First-principles data

crystal, space group, case, functional, remark, result
trigonal CuNiCo, P3m1, -, MACE-MPA-0 (machine-learned potential), without LO-TO splitting, maximum zone-center phonon frequency (no LO-TO splitting) 245 cm⁻¹
cubic Laves phase Fe₂Hf, -, "neutral Hf-on-Fe antisite defect, supercell size: 24 atoms, chemical potential limit: Fe-rich", PBE, doubtful, defect formation energy 2.38 eV
trigonal WSiC₂, P3m1, "-0.5% biaxial strain in the (0001) plane, indexed on the ordered cell", PBEsol, -, electronic DOS in a window of about ±0.4 eV centered on the Fermi energy 0.337 states/eV per atom
monoclinic W₂NbS₄Se₂, Cm, "free-standing 2D crystal, 1L", r²SCAN+rVV10, doubtful: it includes the strain energy of another functional's geometry, E_form -0.89 eV/atom
monoclinic NbAsP, C2/m, "neutral As-on-Nb antisite defect, pure-element reservoirs, 36-atom supercell", PBEsol, -, defect formation energy 3.86 eV
tetragonal Al₄Ni₃Pt, P4/mmm, -, revPBE, -, electronic DOS in a window of about ±0.4 eV centered on the Fermi energy 0.416 states/eV per atom
tetragonal ZnMgO₂, P4̄m2, "neutral Mg vacancy, simulation box of 32 atoms", PBEsol, -, net spin magnetisation per cell 2 Bohr magnetons; highest spin moment of any atom 0.257 Bohr magnetons
TaNbCN, R3m, "(11-20) surface, 7.9 Å film", PBE, -, electronic DOS in a window of about ±0.2 eV centered on the Fermi energy 0.404 states/eV per atom
vulcanite copper(II) telluride, Pmmn, "free-standing 2D crystal, 1L", r²SCAN+D3(BJ), -, work function Φ 4.68 eV
rhombohedral BiSbTe₃, R3m, "free-standing 2D crystal, 2 layers thick", PBE+D3(BJ), -, average nearest-neighbour interatomic distance 3.051 Å; separation of the outermost nuclei along the surface normal 17.54 Å; mean spacing of neighbouring layers 10.08 Å
beta-silver(I) telluride(001), P2₁/c, 15.5 Å slab, PET-OMat-S (machine-learned potential), -, surface formation energy 0.29 J/m^2
trigonal Sn₂GeSi₉, P31m, "neutral Cu interstitial, pure-element reservoirs, 36-atom supercell", AM05, doubtful: it includes the strain energy of another functional's geometry, defect formation energy 0.95 eV